DFT results

| compound | space group | system | functional | theoretical electronic band gap [eV] | expt. |
|---|---|---|---|---|---|
| TaSbO5 | I4mm | - | rSCAN | 2.4 | - |
| GeS | R3m | -1% uniaxial strain along [0001] | GGA-PBEsol | 0.2 | unstrained GeS (Pnma): band gap = 1.8 eV (300 K) |
| GeSi7 | P-4m2 | - | HSE06@PBE | 1.1 | - |
| Na3BS3 (sodium orthothioborate) | C2/c | [001], [010] shear strain component = +1.5% | HSE06@PBE | 3.7 | - |